Calculated properties

gaseous RuOCl⁺, singlet, cation of: chlorooxoruthenium by B2GP-PLYP-D3(BJ)//ωB97X-D3(BJ) => E(triplet) − E(singlet) 0.57 eV, electronic energy of the quintet relative to the singlet 0.87 eV
gaseous TiCp(OMe)2⁻, singlet, anion of: (cyclopentadienyl)dimethoxotitanium by r2SCAN-D4//ωB97X-D3(BJ) (remark: a ground state's spin is unsure; more diffuse functions might bind the anion more; the ion is at best metastable) => E(triplet) − E(singlet) -0.02 eV
gaseous Ta(NtBu)(NH2), name: amido(tert-butylimido)tantalum by ωB97M-V//ωB97X-D3(BJ) => E(triplet) − E(singlet) 0.45 eV
gaseous IrF3Cl⁺, singlet, cation of: chlorotrifluoroiridium by ωB97M-V//ωB97X-D3(BJ) (remark: a ground state's spin is unsure) => E(triplet) − E(singlet) 0.08 eV, electronic energy of the quintet relative to the singlet 0.23 eV
gaseous IrMeCl⁻, singlet, rearranged, anion of: chloro(methyl)iridium by PBE0-D3(BJ)//ωB97X-D3(BJ) (remark: a ground state's spin is unsure) => E(triplet) − E(singlet) 0.08 eV
gaseous YMe2⁻, singlet, anion of: dimethylyttrium by PBE0-D3(BJ)//ωB97X-D3(BJ) => E(triplet) − E(singlet) 0.42 eV
gaseous OsOF4, name: tetrafluorooxoosmium by r2SCAN-D4//ωB97X-D3(BJ) => E(triplet) − E(singlet) 0.32 eV
gaseous Cu(CO)⁻, singlet, in loosely held pieces, anion of: carbonylcopper by r2SCAN-D4//ωB97X-D3(BJ) (remark: a ground state's spin is unsure) => E(triplet) − E(singlet) -0.06 eV
gaseous Zr(NH2)(NMe2), name: amido(dimethylamido)zirconium by ωB97M-V//ωB97X-D3(BJ) (remark: a ground state's spin is unsure; spin-contaminated) => E(triplet) − E(singlet) 0.11 eV
gaseous Ta(OEt)2⁺, singlet, cation of: diethoxotantalum by r2SCAN-D4//ωB97X-D3(BJ) (remark: a ground state's spin is unsure) => E(triplet) − E(singlet) 0.00 eV
gaseous Zn(NHtBu)⁺, singlet, cation of: (tert-butylamido)zinc by ωB97M-V//ωB97X-D3(BJ) (remark: the ion is at best metastable) => E(triplet) − E(singlet) 0.23 eV
gaseous HfHCl, name: chlorohydridohafnium by PBE0-D3(BJ)//ωB97X-D3(BJ) => E(triplet) − E(singlet) 0.20 eV
gaseous RuO2(OH)⁻, singlet, anion of: hydroxodioxoruthenium by ωB97M-V//ωB97X-D3(BJ) => E(triplet) − E(singlet) 0.43 eV
gaseous MoCp(OH)2⁺, singlet, cation of: (cyclopentadienyl)dihydroxomolybdenum by ωB97M-V//ωB97X-D3(BJ) (remark: a ground state's spin is unsure) => E(triplet) − E(singlet) 0.20 eV
gaseous Ta(NtBu)(NEt2), name: (tert-butylimido)(diethylamido)tantalum by ωB97M-V//ωB97X-D3(BJ) => E(triplet) − E(singlet) 0.49 eV
gaseous Ti(OMe)3⁻, singlet, anion of: trimethoxotitanium by B2GP-PLYP-D3(BJ)//ωB97X-D3(BJ) (remark: more diffuse functions might bind the anion more) => E(triplet) − E(singlet) 0.32 eV